DFT results

formula, space group, functional, remark, result
Ni2Rh2IrPt2, C2/m, DFT-r2SCAN, -, states at the Fermi level per eV per atom of its element (Ni 3d) 1.10; states at the Fermi level per eV per atom of its element (Rh 4d) 1.34; states at the Fermi level per eV per atom of its element (Ir 5d) 1.38; states at the Fermi level per eV per atom of its element (Pt 5d) 0.92
AgV3O8, C2/m, DFT-r2SCAN, elastically unstable, elastic constant (C44) 11.8 GPa; elastic constant (C55) 36.3 GPa; elastic constant (C66) 20.4 GPa; elastic constant (C15) 27.1 GPa; elastic constant (C25) 13.1 GPa; elastic constant (C35) 19.5 GPa
SrCo6O11, P63/mmc, r2SCAN+U, -, gap slope with pressure -21.1 meV/GPa; computed gap slope with log volume 4.08 eV; computed least direct gap slope with log volume 4.54 eV; log moment slope with log volume 1.53; hydrostatic bulk modulus 194 GPa
Tl2CeSe2Cl2, I4/mmm, r2SCAN+rVV10, -, distance to the next valence band 0.94 eV
Hf2TiIn, P4/mmm, DFT-r2SCAN, -, mean Bader charge (Hf) 0.33 e; mean Bader charge (Ti) 0.48 e; mean Bader charge (In) -1.14 e
AgPbBiCl6, P-31c, r2SCAN+rVV10, -, electron density of states mass 3.4 m_e; effective density of conduction states at 300 K 1.6e+20 per cm³; distance to the next conduction band 0.00 eV; hole mass 2.1 m_e; hole density of states mass 2.9 m_e; effective density of valence states at 300 K 1.3e+20 per cm³
TiPd2Zn, Fm-3m, DFT-r2SCAN, -, mean Bader charge (Ti) 1.55 e; mean Bader charge (Pd) -0.91 e; mean Bader charge (Zn) 0.27 e
NH4Sn(HPO4)F, Pnma, r2SCAN+rVV10, -, "electrons per atom (filled shells, F 2p) 5.6; band centre from the valence band top (filled shells, F 2p) -3.96 eV"
Mg2Ni2Ge3, C2/m, DFT-r2SCAN, -, formation energy -0.22 eV/atom
boron thiophosphate (BPS4), P222, r2SCAN+rVV10, -, nearest neighbours (B–S) 1.93 Å; nearest neighbours (P–S) 2.05 Å
Pd5BiSe, P4/mmm, DFT-r2SCAN, -, plasma frequency 4.20 eV; rms Fermi velocity 4.57 ×10⁵ m/s; resistivity times mean free path 13.5 ×10⁻¹⁶ Ω m²; lowest plasma frequency 3.98 eV; highest plasma frequency 4.31 eV; resistivity times mean free path along best axis 12.5 ×10⁻¹⁶ Ω m²
MgRhSb, F-43m, DFT-r2SCAN, -, elastic constant (C11) 155 GPa; elastic constant (C12) 83.4 GPa; elastic constant (C44) 38.8 GPa